DFT results

r2SCAN meta-GGA run on V3W on amorphous HfO2 (remark: a learned potential made the glass; this method failed a lab check: effective work function on HfO₂) finished: effective work function = 3.69 eV